DFT results

Y at the Σ9 (221)[1-10] symmetric tilt grain boundary in fcc Cu, one solute atom per 0.77 nm² by PBEsol (remark: the same calculation in r2SCAN missed its lab check) -> impurity segregation energy from substitutional solution in bulk copper, energetically most favourable site (negative if bound) -1.29 eV